cubic gallium monophosphide(110), 9.6-Å-thick slab / HSE06@PBE / EA: 4.17 eV; vs experiment: electron affinity 3.45 eV (single crystal, (110) face, cleaved surface, approximate preliminary value, photoemission)
zinc tungsten oxide (space group C2/c), 2D sheet, 2-layer / HSE06@PBE / EA: 3.67 eV
NbAlN$_2$Br$_2$ (space group Pm), 2D sheet, 2-layer / rSCAN (remark: doubtful) / EA: 4.43 eV
Sc3Al2N5 (space group C2/m), (100) surface, 17.6 Å film / DFT (PBE) / EA: 2.86 eV
stibnite Sb2S3 (space group Pnma), sheet, 1 layer / DFT-LDA / EA: 4.40 eV
gallium mononitride, 2D sheet / DFT (r2SCAN) / EA: 2.78 eV
cuprite (dicopper oxide), (111) facet, 7.5-Å-thick slab / DFT (PBEsol) / EA: 4.41 eV; vs experiment: Cu2O (cuprite, Pn-3m): electron affinity 3.3 eV (approximate)
In2GaAlP4 (space group Cm), (010) surface, 6.0 Å film / DFT (PBEsol) / EA: 4.50 eV